Computed values

We ran r²SCAN on InAlP<sub>2</sub> (space group P-4m2) in which Mg replaces 6.25% of the Al atoms (6.8×10²⁰ cm⁻³) (ordered-alloy model, periodic arrangement of neutral dopant atoms, cell size and shape as in the undoped r2SCAN bulk) (remark: the same calculation in HSE06 missed its lab check) and found that its SOC-induced change in optical effective mass (undoped host, rigid bands, same hole concentration) is 3 %. When Cl-doped cubic SrTiO<sub>3</sub> (Pm-3m) with 2.08% of the O sites substituted (1.0×10²¹ cm⁻³) (periodic neutral impurities, r2SCAN lattice of the undoped host) is calculated with r²SCAN (remark: the same calculation in HSE06 missed its lab check; forms that distort the whole host were lower), the Δm*<sub>opt</sub>/m*<sub>opt</sub> due to SOC (rigid-band undoped host, same electron count) is 1 %. When niobium-doped β-Ga<sub>2</sub>O<sub>3</sub> (C2/m) at a doping level of 6.3×10²⁰ cm⁻³ (1.67% of the gallium sites) (dopants neutral and periodically repeated, 6-fold coordinated by O, cell held at the undoped r2SCAN lattice, Wyckoff site symmetry m) is calculated with r²SCAN (remark: the same calculation in HSE06 missed its lab check; dopant states pin the Fermi level, so the carrier count is an estimate), the Δm*<sub>opt</sub>/m*<sub>opt</sub> due to SOC (rigid-band undoped host, same electron count) is 0.0 %. We ran r²SCAN on F-43m BP with [Be_B] = 1.3×10²¹ cm⁻³ (3.12% of B sites) (periodic neutral impurities, r2SCAN lattice of the undoped host) (remark: the same calculation in HSE06 missed its lab check) and found that its SOC-induced change in optical effective mass (undoped host, rigid bands, same hole concentration) is 1 %.